Simulation summary

* MnFeCo2Ni4 [Pmm2]: MEAM (force field) Voigt–Reuss–Hill shear modulus 78.35 GPa, Young's modulus (Voigt–Reuss–Hill average) 207.1 GPa
* trigonal Pb2GeS3 [P-3m1, No. 164]: SevenNet-l3i5 (machine-learned potential) Voigt–Reuss–Hill shear modulus 29.54 GPa, Young's modulus (Voigt–Reuss–Hill average) 75.75 GPa, elastic stiffness coefficient c11 95.10 GPa, elastic stiffness coefficient c12 33.71 GPa, elastic stiffness coefficient c13 45.57 GPa, elastic stiffness coefficient c33 82.10 GPa